| crystal | symmetry | case | functional | remark | result |
|---|---|---|---|---|---|
| Mo2Nb2CN3 | No. 156 | - | PBEsol | - | density of states within about 0.2 eV of the Fermi level 0.259 states/eV per atom; shear modulus (Hill average) 235.4 GPa; Young's modulus (Hill average) 577.2 GPa; elastic constant C11 606.3 GPa; elastic constant C12 207.1 GPa; elastic constant C13 188.4 GPa |
| ordered SnS0.5Se0.5 | No. 8 | - | PBEsol | - | lattice constant a 7.159 Å; lattice constant b 4.134 Å; lattice constant c 7.152 Å; density 5.802 g/cm³; mean distance to the nearest neighbour 2.888 Å; mean distance from Se to its 6 nearest neighbours 2.963 Å |
| Mg2SnGeO6 | C2/m | - | r²SCAN | - | mean distance from Ge to its 6 nearest neighbours 1.926 Å; mean distance from Sn to its 6 nearest neighbours 2.060 Å |
| SiF4 | No. 217 | at 2 GPa | HSE06+D3 | - | computed smallest direct gap 11.14 eV |
| Sn5SiAs6 | No. 8 | - | HSE06+D3(BJ) | - | formation energy -0.06 eV per atom |
| AgPdLaCa | No. 38 | - | PBEsol | - | Poisson's ratio (Hill average) 0.341; longitudinal speed of sound in a polycrystal 3.572 km/s; transverse speed of sound in a polycrystal 1.754 km/s; elastic Debye temperature 200.5 K |
| Ti3Co2Cu | P4/mmm | -1.5% biaxial strain in the (001) plane | r²SCAN | without LO-TO splitting | highest zone-center phonon 297 cm⁻¹ |
| PdTa2 | No. 129 | - | MACE-MPA-0 (machine-learned potential) | without LO-TO splitting | highest zone-center phonon 165 cm⁻¹ |